Sc4N3Br [R-3m] was studied in DFT (r2SCAN), where its D_calc equals 4.55 g/cc, its energy relative to competing phases equals 119 meV/atom, its cohesive energy (E_coh) equals 5.84 eV per atom and its density of states at the Fermi energy equals 0.42 per eV per atom.
The (0001) surface of Ca3Si8H [R-3m] was studied in RPBE, where its RPBE E_ads(H2O, molecular) equals -0.34 eV.